## SiO2 (amorphous, dried, strained and exposed Si, free OH: 1.4/nm²), S atom (bonded to 3 O and C) of intact adsorbed MeSO3H, coverage 0.69 per nm²
PBEsol ΔSCF on r2SCAN+rVV10 geometries results
remark: not checked against measurements; one small patch, and a learned potential made the glass; the surface is metastable, as it has a lower form; at best metastable, as a reacted form is lower
core-level S 2p3/2 binding-energy shift (relative to S bonded to 3 O and C in gaseous MeSO3H): 0.80 eV